Calculations on a layer of OH adsorbates on the mixed Sc–Si termination of ScSi(010) (axis convention c < a < b) (simulation cell of 1.16 nm² in the surface plane) with rev-vdW-DF2 (remark: not checked against measurements) yield an E_f per adsorbate at 0.9 nm⁻² (average, referenced to H2O(g) and H2(g)) of -1.81 eV and an E_f per adsorbate at 3.4 nm⁻² (average, referenced to H2O(g) and H2(g)) of -1.86 eV.
With optB88-vdW//rev-vdW-DF2, we obtain for I-covered CoSi2(111) surface with Si termination (atomic I adlayer) (simulation cell of 1.12 nm² in the surface plane) (remark: not checked against measurements) a mean formation energy per adsorbate at 0.9 per nm², against I2(g) of -1.36 eV, a mean formation energy per adsorbate at 1.8 per nm², against I2(g) of -1.36 eV, a mean formation energy per adsorbate at 2.7 per nm², against I2(g) of -1.35 eV, a mean formation energy per adsorbate at 3.6 per nm², against I2(g) of -1.34 eV, a mean formation energy per adsorbate at 4.5 per nm², against I2(g) of -1.31 eV and a mean formation energy per adsorbate at 5.4 per nm², against I2(g) of -1.24 eV.